| Crystal | System | Method | Remark | Result |
|---|---|---|---|---|
| amorphous-phase TiSi2O6 | one Cl2 molecule | transition-state theory on rev-vdW-DF2 on r2SCAN+rVV10 geometries | not checked against measurements; a learned potential made the glass; for the intact gas, which may also react with the glass; uncertain by an order of magnitude or more; a real film may be far more permeable; in some cells counted from a lower form of the glass, or a lower path may be missing | median log10 gas permeability over 5 cells (mol·m⁻¹·s⁻¹·Pa⁻¹, dilute limit, 200 °C) -37.2; median log10 gas permeability over 5 cells (mol·m⁻¹·s⁻¹·Pa⁻¹, dilute limit, 400 °C) -31.0; median log10 gas permeability over 5 cells (mol·m⁻¹·s⁻¹·Pa⁻¹, dilute limit, 900 °C) -24.5 |
| amorphous SiO2 of low density | one CO2 molecule, at one cell's bottleneck, centred 2.91 Å from the nearest atom of the undisturbed glass, closest contact O to O 2.93 Å | transition-state theory on r2SCAN+rVV10 | not checked against measurements; the glass is a bond-switching model; may hold only below about 10^4 Pa; one of the path's saddles is unconfirmed, so the barrier may be too low; the top is approximate, as no saddle converged; uncertain by an order of magnitude or more; a real film may be far more permeable | log10(P in mol/m/s/Pa) for the given cell, dilute-gas regime, 25 °C -9.7 |